Calculated properties

| formula | system | functional | remark | stiffness matrix element C44 [GPa] | stiffness matrix element C55 [GPa] | stiffness matrix element C66 [GPa] |
|---|---|---|---|---|---|---|
| polar Pca2₁ phase of HfO$_2$ with 18.8 cat.% Pr and compensating vacancies on 4.69% of O sites | stress-free, one quasi-random Hf26Pr6O61 cell, single domain, axis 1 the long one and 3 along the polarization as counted from fluorite | LDA | not checked against measurements; the polar phase is strongly distorted | 79 | 74 | 93 |
| HfO$_2$ (polar orthorhombic, No. 29) doped with Sc and V on 9.38% and 9.38% of the cation sites respectively | stress-free, one quasi-random Hf26Sc3V3O64 cell, single domain, axis 1 the long one and 3 along the polarization as counted from fluorite | LDA | not checked against measurements | 82 | 41 | 107 |
| polar orthorhombic Hf$_{0.5}$Zr$_{0.5}$O$_2$ (Pca2₁) with C on 3.12% of anion sites, charge-compensated by vacancies on 3.12% of O sites | stress-free, one quasi-random Hf16Zr16C2O60 cell, single domain, axis 1 the long one and 3 along the polarization as counted from fluorite | r2SCAN | not checked against measurements | 77 | 74 | 106 |
| Mg-substituted polar orthorhombic HfO$_2$ with Mg on 3.12% of cation sites, having compensating vacancies on 1.56% and uncompensated vacancies on 1.56% of its O sites | stress-free, one quasi-random Hf31MgO62 cell, single domain, axis 1 the long one and 3 along the polarization as counted from fluorite | r2SCAN+rVV10 | not checked against measurements | 90 | 89 | 127 |
| polar Pca2₁ phase of Hf$_{0.25}$Zr$_{0.75}$O$_2$ with 6.25 cat.% Y and compensating vacancies on 1.56% of O sites | stress-free, one quasi-random Zr23Hf7Y2O63 cell, single domain, axis 1 the long one and 3 along the polarization as counted from fluorite | r2SCAN | not checked against measurements | 82 | 74 | 110 |
| polar Pca2₁ phase of Hf$_{0.5}$Zr$_{0.5}$O$_2$ with 12.5 cat.% Ho and compensating vacancies on 3.12% of O sites | stress-free, one quasi-random Hf14Zr14Ho4O62 cell, single domain, axis 1 the long one and 3 along the polarization as counted from fluorite | r2SCAN+rVV10 | not checked against measurements | 74 | 63 | 100 |